Calculated properties

vacuum-separated Hf0.5Zr0.5O2 (001) slab containing 8 cation planes and constructed from the non-centrosymmetric orthorhombic structure (space group Pca2_1), [001] polar axis, Hf and Zr on alternating atomic planes, pristine surfaces identified by the unrelaxed slab's polarization by HSE06 on r2SCAN+rVV10 geometries (remark: not checked against measurements; the film left that phase as it relaxed, and what it became depends on the search; the k-mesh can miss a band edge) -> ionisation energy (polarization's positive face) 8.06 eV, ionisation energy (polarization's negative face) 8.22 eV, electron affinity (polarization's positive face) 2.73 eV, electron affinity (polarization's negative face) 2.89 eV, computed band gap (counting any surface states) 5.33 eV
a free-standing (110) film of 8 cation layers cut from monoclinic (P21/c) ZrO2, with 1 × (3 O replaced by 2 N) on each face per 39 Å² cell by r2SCAN+rVV10 (remark: the same calculation in HSE06 missed its lab check; the k-mesh can miss a band edge) -> ionisation energy (from the bulk band edge, mean of both faces) 5.88 eV